Calculated properties

r²SCAN+U gives MnBO3 [C2/c] a density of 4.14 g/cm³ and an energy above competing phases of -23 meV/atom. r²SCAN gives UFeAl [P-62m] (remark: the crystal is unstable) an energy given off in reacting with ice of 4.20 eV per molecule. r²SCANh predicts that beta-MnO2 [P4_2/mnm] has a net magnetic moment of 0.00 μB per atom. a study of an altermagnet's splitting in HSE06 (with r²SCAN's k-mesh correction) gives nickel palladium fluoride (NiPdF4) [P2_1/c] (remark: from a coarse k-mesh) a mean altermagnetic splitting in HSE06 of 0.041 eV. r²SCAN+U predicts that CrAs2O7 [P1] has a density of 4.38 g/cm³. r²SCAN gives NaSr2TcO6 [P21/c] a density of 4.88 g/cm³, an energy above competing phases of -41 meV/atom and a cohesive energy of 5.13 eV/atom. r²SCAN+rVV10 gives Ca12SbCl27 [R-3] a density of 2.65 g/cm³, an energy above competing phases of 88 meV/atom and a cohesive energy of 4.17 eV/atom. r²SCAN+U+rVV10 gives Fe2TeO6 [P21] a net magnetic moment of 0.00 μB per atom. r²SCAN gives cesium ytterbium bromide (CsYbBr3) [Pm-3m] a formation energy of -2.18 eV per atom. HSE gives zinc indium gallium sulfide (ZnInGaS4) [P6_3mc] a calculated least direct gap of 0.77 eV. r²SCAN+rVV10 predicts that sodium aluminum phosphide (Na3Al5P6) [P31m] has a density of 2.27 g/cm³, an energy above competing phases of 16 meV/atom and a cohesive energy of 3.78 eV/atom. r²SCAN+U gives Cs2FeO(AsO4) [Ama2] a volume of 21.6 Å³ per atom. r²SCAN predicts that magnesium rhodium fluoride (MgRhF7) [Imma] has a volume of 14.4 Å³ per atom. PET-MAD, by classical dynamics gives LiSbO3 [Pnna] (element: Li, temperature: 800, vacancies: 2) (remark: perhaps an upper limit) a log10 of Li's tracer diffusion coefficient (or its upper limit) at 800 K with 2% of its sites empty, in dynamics under a universal potential of -6.57 cm²/s. GW (G0W0@r²SCAN) gives Lu2O2(SO4) [C2/c] a calculated band gap of 8.08 eV. r²SCAN predicts that intermetallic TaZnAl [P4_122] has a formation energy of -0.33 eV per atom. r²SCAN predicts that Ca(O2)2 [I4_1/amd] has a net magnetic moment of 0.00 μB per atom. GGA-PBE gives gadolinium platinum silicide (GdPt3Si) [P4mm] a largest atomic moment of 6.93 μB, a magnetisation of 0.00 T, a size of the spin polarisation at Fermi level of 0.0 % and a lead of parallel spins over the best other order of -3 meV per magnetic atom. r²SCAN predicts that scandium niobium oxide (ScNbO4) [Pnc2] has a volume of 11.7 Å³ per atom. r²SCAN predicts that scandium hafnium niobium carbide (ScHfNb2C4) [R3m] has a formation energy of -0.78 eV per atom. HSE gives lithium lanthanum telluride (LiLaTe2) [R-3m] a calculated least direct gap of 2.68 eV. Experiment gives CsNdCdTe3 (Cmcm) a density of 5.596 g/cm³ (orthorhombic, X-ray density). r²SCAN gives cesium neodymium cadmium telluride (CsNdCdTe3) [Cmcm] a density of 5.36 g/cm³ and an energy above competing phases of -19 meV/atom. GGA-PBE predicts that sodium magnesium manganese oxide (NaMg2MnO4) [P4/mbm] has a formation energy of -1.99 eV per atom. PBE, unrelaxed predicts that VMnP [Pnma] has a mean altermagnetic splitting in PBE of 0.057 eV, a largest altermagnetic splitting in PBE of 0.33 eV, a spin polarisation of a current along its best direction in PBE of 19 % and a largest site moment in PBE of 1.52 μB.